Within r²SCAN+rVV10, SrGeS<sub>2</sub> (space group Pmc2<sub>1</sub>, #26) is found to have a calculated lowest direct bandgap of 1.103 eV.
Zr<sub>3</sub>GeO<sub>8</sub> (space group Immm, #71) (uniaxially strained by +1% along [010]) was studied in PBE, where its cell parameter a equals 6.368 Å, its cell parameter along the b axis equals 6.856 Å, its c equals 6.793 Å, its mass density equals 5.311 g cm⁻³, its mean nearest-neighbour distance equals 2.007 Å and its smallest first-neighbour distance of zirconium equals 2.061 Å.
Tl<sub>6</sub>Sb<sub>5</sub>Bi (space group P-4m2, #115) was studied in PET-OMAD-S (machine-learned potential), where its bulk modulus B equals 37 GPa.
Within LDA, spinel CdAl2O4 (space group Fd-3m) (+1.6% uniaxial strain along [001]) is found to have an electron effective mass m* of 0.31 mₑ.